At the RPBE level, diffusion of the pair of substitutional Cu and a vacancy on Al sites along the Σ3 (112)[1-10] symmetric tilt grain boundary in CsCl-type RhAl (remark: not checked against measurements) shows an energy of the defect at the boundary minus that of the same defect in bulk RhAl of 0.26 eV.